amorphous In-Ga oxide (In:Ga = 1:1), O atom (of a hydroxyl; neighbours In at 2.11 Å (which has 5 O), In at 2.12 Å (6 O); H at 0.973 Å; 0.97 Å from the defect) at interstitial H (charge +1; as a hydroxyl; nearest metals In at 2.7 Å, In at 2.7 Å, In at 2.8 Å, Ga at 3.0 Å and Ga at 3.4 Å) by r²SCAN (remark: not checked against measurements; a learned potential made the glass; without the cell's charged background, about 0.2 eV higher per unit of positive charge; with the core hole its sign may differ) -> O 1s binding energy shift without final-state effects, relative to the O average in the defect-free film 0.47 eV, initial-state chemical shift of the O 1s XPS binding energy from the same atom's defect-free value 1.23 eV
amorphous In-Ga-Zn oxide (In:Ga:Zn = 1:4:1), O atom (bonded to 2 Ga and 1 Zn; 3.82 Å from the defect) at an O vacancy holding one H (charge +1; as H on metal; the missing O was bonded to 1 In, 1 Ga and 1 Zn; nearest metals Ga at 2.1 Å, Zn at 2.1 Å, In at 2.7 Å, Ga at 2.7 Å and Zn at 3.1 Å) by r²SCAN (remark: not checked against measurements; a learned potential made the glass; without the cell's charged background, about 0.2 eV higher per unit of positive charge; with the core hole its sign may differ) -> O 1s binding energy shift without final-state effects, relative to the O average in the defect-free film 0.41 eV, initial-state chemical shift of the O 1s XPS binding energy from the same atom's defect-free value -0.01 eV
amorphous indium gallium oxide with an atomic In:Ga ratio of 1:5, O atom (bonded to 3 Ga; 3.67 Å from the defect) at interstitial H (charge -1; as a hydroxyl; nearest metals Ga at 2.6 Å, In at 2.7 Å, Ga at 2.8 Å, Ga at 2.9 Å and Ga at 3.2 Å) by r²SCAN (remark: not checked against measurements; a learned potential made the glass; metals trap two of the electrons, and in HSE06 such forms are almost never as stable as charge +1; includes a lasting rearrangement of the glass; without the cell's charged background, about 0.2 eV higher per unit of positive charge; with the core hole its sign may differ) -> O 1s binding energy shift without final-state effects, relative to the O average in the defect-free film 0.28 eV, initial-state chemical shift of the O 1s XPS binding energy from the same atom's defect-free value 0.20 eV
amorphous indium gallium oxide with an atomic In:Ga ratio of 1:2, O atom (bonded to 2 In and 1 Ga; 3.07 Å from the defect) at an O vacancy holding one H (charge +1; as H on metal; the missing O was bonded to 2 In and 1 Ga; nearest metals Ga at 1.9 Å, In at 2.7 Å, Ga at 3.0 Å, Ga at 3.2 Å and In at 3.2 Å) by r²SCAN (remark: not checked against measurements; a learned potential made the glass; without the cell's charged background, about 0.2 eV higher per unit of positive charge; with the core hole its sign may differ) -> O 1s binding energy shift without final-state effects, relative to the O average in the defect-free film 0.13 eV, initial-state chemical shift of the O 1s XPS binding energy from the same atom's defect-free value 0.17 eV
amorphous In-Zn oxide (In:Zn = 5:1), O atom (bonded to 2 In and 2 Zn; 3.10 Å from the defect) at an O vacancy holding two H (charge 0; as two H on metals; the missing O was bonded to 2 In and 1 Zn; nearest metals Zn at 2.0 Å, In at 2.2 Å, In at 2.5 Å, Zn at 2.7 Å and In at 3.5 Å) by r²SCAN (remark: not checked against measurements; a learned potential made the glass; includes a lasting rearrangement of the glass; with the core hole its sign may differ) -> O 1s binding energy shift without final-state effects, relative to the O average in the defect-free film 0.00 eV, initial-state chemical shift of the O 1s XPS binding energy from the same atom's defect-free value 0.27 eV
amorphous gallium zinc oxide with an atomic Ga:Zn ratio of 1:1, O atom (of a hydroxyl; neighbours Ga at 1.98 Å (which has 5 O), Zn at 2.08 Å (5 O), Zn at 2.25 Å (5 O); H at 0.983 Å; 0.98 Å from the defect) at interstitial H (charge +1; as a hydroxyl; nearest metals Zn at 2.5 Å, Ga at 2.5 Å, Zn at 2.5 Å, Zn at 2.6 Å and Ga at 2.8 Å) by r²SCAN (remark: not checked against measurements; a learned potential made the glass; includes a lasting rearrangement of the glass; without the cell's charged background, about 0.2 eV higher per unit of positive charge; with the core hole its sign may differ) -> O 1s binding energy shift without final-state effects, relative to the O average in the defect-free film 0.97 eV, initial-state chemical shift of the O 1s XPS binding energy from the same atom's defect-free value 1.16 eV
amorphous In-Ga-Zn oxide (In:Ga:Zn = 3:2:1), O vacancy holding one H (charge +1) by r²SCAN (remark: not checked against measurements; a learned potential made the glass; without the cell's charged background, about 0.2 eV higher per unit of positive charge; with the core hole its sign may differ; some sites include a lasting rearrangement of the glass) -> O 1s core-level shift ΔEB in the initial-state approximation, averaged over all O within 4 Å of the defect and referenced to those atoms without the defect (mean value for 25 sites) 0.11 eV, O 1s core-level shift ΔEB in the initial-state approximation, averaged over all O within 4 Å of the defect and referenced to those atoms without the defect (lowest value among 25 sites) -0.08 eV, initial-state O 1s BE shift (avg. over O within 4 Å of the defect vs. same atoms without it, max. of 25 sites) 0.35 eV
amorphous-phase Ga2O3, O atom (bonded to 3 Ga; 3.00 Å from the defect) at interstitial H (charge +1; as a hydroxyl; nearest metals Ga at 2.3 Å, Ga at 2.4 Å, Ga at 2.7 Å, Ga at 2.7 Å and Ga at 3.0 Å) by r²SCAN (remark: not checked against measurements; a learned potential made the glass; without the cell's charged background, about 0.2 eV higher per unit of positive charge; with the core hole its sign may differ) -> O 1s binding energy shift without final-state effects, relative to the O average in the defect-free film 0.77 eV, initial-state chemical shift of the O 1s XPS binding energy from the same atom's defect-free value 0.11 eV